Simulation summary

crystal & system & theory & remark & isotropic ¹¹B hyperfine coupling constant [MHz] & b(¹¹B) (A∥ = a + 2b) [MHz] & ¹¹B quadrupolar coupling constant C$_{Q}$ [MHz] & net spin within the atom's Voronoi cell [electrons] \\
\hline
c-BN & O$_\text{N}$-V$_\text{N}$ associate, charge +1, spin 1/2, about Cs symmetry, nucleus: B with 3 N at 1.54 to 1.61 Å and 1 B at 1.93 Å, 1.93 Å from the atom with the most spin & PBEsol on HSE06 geometries & this charge is never the stable one & 83.5 & 14.0 & 0.69 & 0.164 \\